rhenium germanide (Re3Ge7) [Cmcm]
functional: r²SCAN
reflectance at 450 nm: 50 %
reflectance at 550 nm: 47 %
reflectance at 633 nm: 48 %
reflectance at 650 nm: 48 %

Sr2Zn4Ge3Si [P-4m2]
functional: r²SCAN
formation enthalpy: -0.39 eV atom⁻¹

GeHg2P4Si [I-4]
functional: r²SCAN
ab-plane effective electron mass: 0.12 m0
c-axis electron effective mass: 0.11 m0

AgSn2GeAs4 [I-42m]
functional: r2SCAN+rVV10
Ge quadrupolar coupling constant CQ (absolute value): 4.72 MHz
highest NQR transition frequency for Ge: 0.787 MHz
Vzz(As): -14.3 ×10²¹ V/m²
η of the EFG at As: 0.15
As quadrupolar coupling constant CQ (absolute value): 107 MHz
highest NQR transition frequency for As: 53.9 MHz